Calculated properties

hexagonal ZnO (P63mc) with B substituting for 6.25% of the Zn atoms (2.6×10²¹ cm⁻³), periodic charge-neutral doping, pristine r2SCAN lattice constants, SOC not included by TASK on r²SCAN geometries (remark: the same calculation in HSE06 missed its lab check) -> calculated ΔEg on doping (host-like band edges) -0.313 eV
tetragonal GeSi3 in P-4m2, Ni interstitial defect (Ni(i)), atomically ordered alloy by DD-RSH-CAM -> shortest Ni–Si bond length, q = +1 2.32 Å, shortest Ni–Si bond length, q = 0 2.27 Å
hexagonal Ru in P63/mmc, tensile axis [0001], superimposed isotropic tension held at 2 GPa, remaining stresses relaxed, with the hydrostatically expanded crystal as the stress and strain reference by r2SCAN meta-GGA (remark: past the first instability in r2SCAN) -> strain enthalpy at 22.5% tensile strain 697.9 meV/atom
gas-phase reaction [InH2(SH)]2 → 2 InH2(SH) by a collision-limit estimate on CCSD(T)//PBE0-D3(BJ) (remark: not checked against measurements) -> log10(k∞,max/s⁻¹) at 200 °C 3.6, log10(k∞,max/s⁻¹) at 300 °C 6.2, log10(k∞,max/s⁻¹) at 400 °C 8.1